amorphous Al₂O₃ with 7.2 OH per 100 Å² of surface, reaction O-H* + BuCHCH2 → O-(BuCHCH2·H)* (BuCHCH2 = 1-hexene), 1.11 nm² cell, gas at 10 Pa / transition-state theory on ωB97M-V//r2SCAN+rVV10 (remark: r2SCAN+rVV10 missed its lab check on sticking probabilities; one patch of a glass that a learned potential made; the product can fall back, so it assumes a further step that takes 1 s; the slab has a lower form) / common logarithm of the net per-site reaction rate in s⁻¹ at 150 °C, competition from other reactions ignored -14.2 / common logarithm of the net per-site reaction rate in s⁻¹ at 250 °C, competition from other reactions ignored -11.9 / common logarithm of the net per-site reaction rate in s⁻¹ at 350 °C, competition from other reactions ignored -10.4 / common logarithm of the net per-site reaction rate in s⁻¹ at 450 °C, competition from other reactions ignored -9.5
SiO₂ (amorphous, Si-CH₃ coverage 4.1 nm⁻²), etch step (*O)3Si(CH3) + H2O(g) → (*O)3Si(OH) + CH4(g) (H2O replacing CH3), at the Si that starts bonded to O at 1.61, O at 1.64, O at 1.66 and C at 1.84 Å, whose 1.84 Å bond breaks, 1.45 nm² cell / r2SCAN+rVV10 (remark: this method missed its lab check on barriers; may include the release of crowding strain; one patch of a glass that a learned potential made; one site of one small amorphous model) / activation energy E_a with respect to the adsorbed reactant state 2.15 eV / relative TS energy (separated reactants = 0) 1.76 eV / E(TS) − E(adsorbed products) 3.13 eV
lithium antimonide (Li₂Sb) in P6̄2c, #190, r2SCAN structure / PBEsol + Boltzmann transport with a constant mean free path (remark: the same calculation in r2SCAN missed its lab check; may not be converged; so anisotropic that a polycrystal's value can lie far from the mean) / n_H(295 K) from the magnitude of the mean Hall coefficient 1.57 ×10²² cm⁻³
amorphous multicomponent oxide with In, Ga and Zn cations in a mole ratio of 1:1:2, O atom (neighbours Zn at 1.90 Å (which has 4 O), In at 2.10 Å (6 O), In at 2.21 Å (6 O)), defect-free, quenched sample 1, 1 eV broadening, energy scale calibrated to ZnO's measured peak / r2SCAN with half a core hole (remark: such values missed their lab check; a learned potential made the glass) / E_onset (O K-edge, σ = 0.25 Mb) 530.92 eV / O K-edge absorption centroid position in the 528–548 eV window 538.23 eV / 1st peak energy in O K-XANES (of 3 peaks) 533.6 eV / O K-edge XAS peak position (peak 2 of 3) 537.7 eV / E_peak (O K-edge absorption, peak 3 of 3) 545.4 eV
PhSH adsorbed on bare Cu(111), coverage 1.14 per nm², intact / r2SCAN+rVV10 (remark: this method missed its lab check) / binding energy to the surface (negative if bound) -1.17 eV
reaction Ir(acac)* + O* → Ir(CH3C(O)CC(CH3)O)* + OH* on Ir(211), acac: acetylacetonate / harmonic transition-state theory on optB88-vdW//rev-vdW-DF2 (remark: the same calculation in rev-vdW-DF2 missed its lab check on barriers) / log10 of the forward rate constant in s⁻¹ at 200 °C, per site at unit coverages -2.8 / log10 of the forward rate constant in s⁻¹ at 300 °C, per site at unit coverages 0.0 / log10 of the forward rate constant in s⁻¹ at 400 °C, per site at unit coverages 2.0 / base-10 logarithm of the per-site reverse rate constant in s⁻¹ at 300 °C and unit coverages 0.1
the gas-phase reaction GeMe3(NCO) → GeMe3 + NCO / r2SCAN-D4//PBE0-D3(BJ) (remark: not checked against measurements) / bond dissociation enthalpy, ΔH_298 424.1 kJ/mol
LaAu₂ intermetallic in P6/mmm, #191, r2SCAN structure / HSE06 (remark: the lattice has imaginary phonons at 295 K in one or more functionals) / Sharvin conductance per unit area through the (0001) plane 0.456 ×10¹⁵ S/m² / Sharvin conductance per unit area through the (101̄0) plane 0.629 ×10¹⁵ S/m² / Sharvin conductance per unit area through the (112̄0) plane 0.644 ×10¹⁵ S/m² / Sharvin conductance per unit area through the (101̄1) plane 0.578 ×10¹⁵ S/m²
underdense amorphous InGaZnO₄ of density 5.24 g/cm³, Ga atom (bonded to 4 O at 1.83 to 1.86 Å), defect-free, quenched sample 3 / r2SCAN with semicore states (remark: such values missed their lab check; a learned potential made the glass) / nuclear quadrupole coupling constant C_Q of ⁷¹Ga 10.9 MHz
monoclinic hafnium(IV) oxide, Cr-on-Hf substitution (Cr_Hf), charge +1, spin 1/2, about C1 symmetry, nucleus: Hf with 7 O at 2.02 to 2.25 Å, 3.1 Å from the atom with the most spin / PBEsol on HSE06 geometries / site spin magnetisation (Voronoi-cell integration) 0.007 electrons
amorphous multicomponent oxide with In, Ga and Zn cations in a mole ratio of 4:2:3, O atom (bonded to 4 In at 2.12 to 2.37 Å), defect-free, quenched sample 1 / r²SCAN (remark: such values missed their lab check; a learned potential made the glass) / C_Q (e²qQ/h) of ¹⁷O -1.90 MHz / asymmetry η_Q of the quadrupole coupling tensor 0.61
amorphous oxide of Ga and Zn in the atomic ratio 1:5, Ga atom (neighbours O at 1.82, 1.84, 1.88 and 1.93 Å; nearest metal Zn at 3.03 Å; 4.77 Å from the defect) at an O vacancy (charge +1; the missing O was bonded to 2 Ga and 1 Zn; nearest metals Ga at 1.8 Å, Ga at 2.0 Å, Zn at 2.6 Å, Zn at 3.0 Å and Zn at 3.4 Å) / LAK on r2SCAN geometries (remark: not checked against measurements; a learned potential made the glass; the isotropic part lacks core polarization; this form is never the stable one in HSE06) / ⁶⁹Ga Fermi-contact hyperfine constant 56.8 MHz / ⁶⁹Ga principal HFCC (smallest in magnitude) 53.1 MHz / principal ⁶⁹Ga hyperfine coupling constant of intermediate magnitude 53.4 MHz / largest-magnitude principal value of the ⁶⁹Ga hyperfine tensor 64.0 MHz
clean W(110) surface, reaction Hf(NEtMe)4 → Hf(NEtMe)3* + NEtMe* (Hf(NEtMe)4 = tetrakis(ethylmethylamido)hafnium) at a full inhibitor layer of bis(dimethylamino)dimethylsilane (bound by SiMe2(NMe2)2 → SiC4H12N* + C2H6N*; 1.3 per nm²), 1.48 nm² cell / rev-vdW-DF2//r2SCAN+rVV10 (remark: not checked against measurements; the inhibitors move aside, over an unknown barrier) / reaction energy from the separated reactants to the adsorbed products 1.58 eV
amorphous oxide of In and Zn in the atomic ratio 5:1, In atom (bonded to 5 O; 2.93 Å from the defect) at interstitial H (charge -1; as H on metal; nearest metals In at 1.9 Å, In at 2.0 Å, In at 2.7 Å, In at 2.9 Å and In at 3.4 Å) / r²SCAN (remark: not checked against measurements; a learned potential made the glass; usually not the lowest form at this charge; includes a lasting rearrangement of the glass; without the cell's charged background, about 0.2 eV higher per unit of positive charge; with the core hole its sign may differ) / In 1s XPS binding energy shift (initial-state approximation) referenced to the mean of all In sites in the defect-free film 0.34 eV / ΔE_B(In 1s, initial state) with respect to the same site in the defect-free cell 0.07 eV
EI fragmentation HfF₃(NH₃) + e⁻ → [NH₃]⁺ + HfF₃ + 2e⁻ (gas phase) / r2SCAN-D4//ωB97X-D3(BJ) (remark: not checked against measurements) / thermochemical threshold at 0 K 10.84 eV
polar orthorhombic (Pca21) ZrO2 with Ba on 3.12% of the cation sites and compensating vacancies on 1.56% of the O sites, clamped to the polar phase's (111) plane at +3% biaxial strain, in its own lowest orientation, one quasi-random Zr31BaO63 cell / r2SCAN+rVV10 / mean Bader charge on Ba atoms 1.54 e / mean Bader charge on Zr atoms 2.69 e / mean Bader charge on O atoms -1.35 e